First-principles data

CaBe(CO<sub>3</sub>)<sub>2</sub> in C2, no. 5 by r²SCAN → net magnetization 0.0 μB per atom
LuHfTaO<sub>6</sub> in Pna2<sub>1</sub>, no. 33 by r²SCAN → net magnetization 0.0 μB per atom
FePd<sub>2</sub>Au in P4/mmm, no. 123 by r²SCAN → net magnetization 0.0 μB per atom
TlAu<sub>3</sub>S<sub>2</sub> in P-3m1, no. 164 by r²SCAN → net magnetization 0.0 μB per atom
Pb2Be(BO3)2 in C2 by r2SCAN+rVV10 → net magnetization 0.0 μB per atom
K<sub>3</sub>SbS<sub>2</sub>F<sub>4</sub> in P1, no. 1 by r2SCAN+rVV10 → net magnetization 0.0 μB per atom
SrPbTe<sub>2</sub> in R-3m, no. 166 by r²SCAN → net magnetization 0.0 μB per atom
Nowotny–Juza lithium zinc arsenide by r2SCAN+rVV10 → net magnetization 0.0 μB per atom
Rb<sub>4</sub>SnSeCl<sub>4</sub> in C2/m, no. 12 by r2SCAN+rVV10 → net magnetization 0.0 μB per atom
MgCuBe in Cmcm, no. 63 by r²SCAN → net magnetization 0.0 μB per atom
EuCo<sub>2</sub>Al<sub>9</sub> in P6/mmm, no. 191 by r²SCAN → net magnetization 0.6 μB per atom
Ni<sub>7</sub>O<sub>8</sub> in Fm-3m, no. 225 by r2SCAN+U → net magnetization 0.0 μB per atom
TcOCl<sub>2</sub>F in Immm, no. 71 by vdW-DF3-opt2 (remark: the magnetic order is undecided) → net magnetization 0.3 μB per atom
cobalt disulfide in C2/m, no. 12 by GGA-PBEsol (remark: the magnetic order is undecided) → net magnetization 0.1 μB per atom; vs experiment: CoS2 (pyrite, Pa-3): saturation moment per atom 0.293 μB
Na5CuO2S in P4/mmm by GGA-PBE → net magnetization 0.0 μB per atom
Cs(BF<sub>4</sub>)F<sub>2</sub> in I-4m2, no. 119 by r²SCAN → net magnetization 0.0 μB per atom